Computed values

r2SCAN+rVV10 run on R-3m LiRhO2(0001) on P-3m1 HfS2(0001) finished: work of separation = 0.537 J/m², shortest distance across = 2.72 Å, interface dipole = -2.34 eV